Simulation summary

With r²SCAN, we obtain for monoclinic Y₂Pd₃Ge₂ (space group C2/m) a reflectance (450 nm) of 47 %, a reflectance (550 nm) of 46 %, a reflectance (633 nm) of 51 % and a reflectance (650 nm) of 52 %.
With r²SCAN, we obtain for orthorhombic Ti₃CN₂ (space group Immm) a reflectance (450 nm) of 29 %, a reflectance (550 nm) of 25 %, a reflectance (633 nm) of 29 % and a reflectance (650 nm) of 34 %.
Calculations on Heusler Ni₂MnAl with r²SCAN yield a reflectance (450 nm) of 42 %, a reflectance (550 nm) of 46 %, a reflectance (633 nm) of 44 % and a reflectance (650 nm) of 44 %.
With r²SCAN, we obtain for tetragonal Sc₅RhIr₄ (space group P4/mmm) a reflectance (450 nm) of 31 %, a reflectance (550 nm) of 54 %, a reflectance (633 nm) of 65 % and a reflectance (650 nm) of 67 %.